Crystal & Case & Method & Remark & Result \\
\hline
dangling bond on an N atom bonded to three Al, near the Al2O3–Al0.25Ga0.75N(0001) interface & 1.3 Å into the Al0.25Ga0.75N from interface 2, the N face, (000-1), of Al0.25Ga0.75N against Al2O3 & HSE06 hybrid DFT & one site in one model; this method failed its lab check on Si and SiC & transition level above valence band of amorphous Al2O3 (0/-1) 2.53 eV; transition level below conduction band of amorphous Al2O3 (0/-1) 2.90 eV \\
bare Co(0001) & reaction Ru(tmm)(CO)3 → C7H5O3Ru* + H* (by C-H scission; Ru(tmm)(CO)3 = tricarbonyl(trimethylenemethane)ruthenium) at a full inhibitor layer of aniline (bound by aniline → C6H6N* + ½ H2; 2.0 per nm²), 1.47 nm² cell, gas at 10 Pa & transition-state theory on optB88-vdW//r2SCAN+rVV10 & not checked against measurements; from a constrained structure, not a true saddle; the inhibitors move aside, over an unknown barrier; the top may be a constrained point on the way into the layer; with estimated vibrations & log10 of the net rate per site in s⁻¹, ignoring competing reactions (150 °C) -4.0; log10 of the net rate per site in s⁻¹, ignoring competing reactions (250 °C) -3.6; log10 of the net rate per site in s⁻¹, ignoring competing reactions (350 °C) -3.2 \\
am-InGaZnO4 & O atom (bonded to 2 In and 2 Zn; 2.92 Å from the defect) at an O vacancy holding two H (charge +2; as one H on metal and a hydroxyl; the missing O was bonded to 3 In and 1 Zn; nearest metals Zn at 1.7 Å, In at 2.2 Å, In at 2.3 Å, In at 2.5 Å and Zn at 3.0 Å) & r2SCAN meta-GGA & not checked against measurements; a learned potential made the glass; without the cell's charged background, about 0.2 eV higher per unit of positive charge; with the core hole its sign may differ & initial-state O 1s binding-energy shift (relative to its element's mean in the defect-free film) 0.48 eV; initial-state O 1s binding-energy shift (relative to the same atom without the defect) 0.03 eV \\
a free-standing (0001) film of 3 cation layers cut from wurtzite (P63mc) ZnO & 2×2 cell, with 2 × (F⁻ added on the positive face and H⁺ added on the negative face) per 36 Å² cell & HSE06 on r2SCAN+rVV10 geometries & this method missed its lab check; sensitive to the arrangement of H; the k-mesh can miss a band edge & ionisation energy (from the bulk band edge, polarization's positive face) 7.58 eV; ionisation energy (from the bulk band edge, polarization's negative face) 5.86 eV \\
gas-phase reaction AsH2(iBu) → AsH3 + Me2C=CH2 & - & transition-state theory on ωB97M(2)//PBE0-D3(BJ) & not checked against measurements & log10 of the high-pressure rate constant in s⁻¹ (200 °C) -16.6; log10 of the high-pressure rate constant in s⁻¹ (300 °C) -11.3; log10 of the high-pressure rate constant in s⁻¹ (400 °C) -7.6 \\
(001) surface of SnF4 & ligand transfer F* + Al(CH3)3 → CH3* + AlF(CH3)2, which hands CH3 to a top Sn atom (originally bonded to 6 F), 1.65 nm² cell & transition-state theory on rev-vdW-DF2//r2SCAN+rVV10 & r2SCAN+rVV10 missed its lab check on barriers; a higher saddle may lie on the way; a lower path may exist; its electronic state is in doubt & log10 of the rate constant of crossing the barrier in s⁻¹ (from the adsorbed state, 150 °C) 6.7; log10 of the rate constant of crossing the barrier in s⁻¹ (from the adsorbed state, 250 °C) 7.7; log10 of the rate constant of crossing the barrier in s⁻¹ (from the adsorbed state, 350 °C) 8.4 \\
AlN(0001), with NH2 on three in four of the top Al atoms and NH3 on the rest & reaction N-H* + MoF6 → N-MoF5* + HF, 1.00 nm² cell & optB88-vdW//r2SCAN+rVV10 & not checked against measurements; other bonds change too; the polar slab has an unscreened field & reaction energy (from the separated reactants to the adsorbed products) -1.50 eV; reaction energy (from the separated reactants to the separated products) -0.91 eV; desorption energy of the gaseous product 0.60 eV \\
In-Ga-Zn oxide (amorphous, 10:1:1 metal atomic ratio) & O atom (bonded to 3 In and 1 Zn at 2.12 to 2.28 Å), defect-free, quenched sample 3 & LAK on r2SCAN geometries & such values missed their lab check; a learned potential made the glass & quadrupole coupling C_Q of ¹⁷O -1.76 MHz \\
InCl3 on the 2×1 reconstructed Si(100) surface terminated by one H per dimer atom & coverage 0.85 per nm², reacted: 1 of its Cl on 1 Si, its In on 1 Si, inserted into a surface bond, and in the surface 1 Si-Si bond opened & ωB97M-V//r2SCAN+rVV10 & not checked against measurements; counts from the monomer, though the vapour can be largely dimers; other products may be lower & reactive adsorption energy from the gas (negative if exothermic) -1.04 eV \\
gaseous CHF2CF2CH2F⁻ & doublet, in loosely held pieces, anion of: 1,1,2,2,3-pentafluoropropane & ωB97X-D3(BJ) & the ion is at best metastable & least positive Hirshfeld charge on one F atom -0.64 e; most positive Hirshfeld charge on one F atom -0.11 e; lowest Hirshfeld spin population on one F atom 0.01; highest Hirshfeld spin population on one F atom 0.05 \\
reaction Ta(CH3)3Cl2(g) + 5 AlI3(g) → Ta(s) + 3 Al(CH3)I2(g) + 2 AlClI2(g) + 5/2 I2(g) & - & ωB97M(2) with measured sublimation enthalpies & the same calculation in ωB97M-V missed its lab check & reaction enthalpy at 298 K 3.69 eV \\
HfO2 on Al2O3 (both amorphous) & O atom (bonded to 2 Al at 1.74 to 2.12 Å and 1 Hf at 1.99 Å; 0.5 Å into the amorphous Al2O3 from the interface) in a stack & HSE06 ΔSCF & atoms' shifts narrowly missed their lab check; one small model of the interface; the band offset between the layers probably has the wrong sign & core-level O 1s binding-energy shift (relative to the mean line inside the amorphous HfO2) 0.91 eV \\
SiH3 adsorbed on Ru(0001), with a full layer of H in fcc hollows & coverage 0.99 per nm², intact & RPBE & a bond of the surface opens & shortest bond from adsorbate Si to surface Ru 2.45 Å \\
Nb-doped 2H-WS2 (P63/mmc) with 2% of W sites substituted (3.7×10²⁰ cm⁻³) & bulk layered crystal, periodic array of neutral dopants, at the undoped r2SCAN+rVV10 lattice, no spin-orbit coupling & r2SCAN on r2SCAN+rVV10 geometries & not checked against measurements & dopant scattering potential for holes (rms matrix element times cell volume, between states 0.46 Å⁻¹ apart and 0.34 eV from the band edge) 110 eV Å³ \\
methylated amorphous SiO2 with 2.8 Si-CH3/nm² and 1.4 OH/nm² (model of SiOCH) & reaction O-H* + HfCpCl3 → O-Hf(C5H5)Cl2* + HCl (HfCpCl3 = trichloro(cyclopentadienyl)hafnium), 1.45 nm² cell & ωB97M-V//r2SCAN+rVV10 & not checked against measurements; one patch of a glass that a learned potential made; the slab may have a lower form & reaction energy (from the separated reactants to the adsorbed products) -0.68 eV; reaction energy (from the separated reactants to the separated products) -0.34 eV; desorption energy of the gaseous product 0.34 eV \\
aqueous cleavage of the Ge-F bond of Ge(OH)3-F by H2O2 (keeping its O-O bond) & 3 further explicit waters, etchant at 1 mol/L, associative path & r2SCAN-D4/SMD//B3LYP-D4 & this method missed its lab check & Gibbs energy barrier at 25 °C (largest rise from the reactants or any minimum reached first) 41.2 kJ/mol; log10 of the Eyring rate per bond in s⁻¹ (25 °C, 1 mol/L of etchant) 5.6 \\